When [Cr(C₂H₇O₇P₂)(H₂O)₅]2+ (solvent: water) (octahedral, quartet, ligand bound by 1 phosphoryl O, protonated at alcohol O and phosphoryl O ×3; ligand, in any protonation state: 1-hydroxyethane-1,1-diphosphonate) is calculated with B3LYP-D4/C-PCM with 12 explicit outer waters, the Cr–O(ligand phosphoryl) bond distance (mean) is 1.915 angstrom, the average chromium–water bond length is 2.010 angstrom, the number of solute–H···OH₂ hydrogen bonds to the outer waters is 10 and the number of hydrogen bonds accepted from outer-sphere water molecules is 6.